Computed values

| formula | space group | case | method | density of states within about 0.2 eV of the Fermi level [states/eV per atom] | spin polarisation near the Fermi level [%] | largest spin moment on one atom [μB] |
|---|---|---|---|---|---|---|
| Mn₃LiS₄F₂ | No. 164 | +2% uniaxial deformation along [11-20] | MS-B86bl | 0.289 | 73.09 | 4.295 |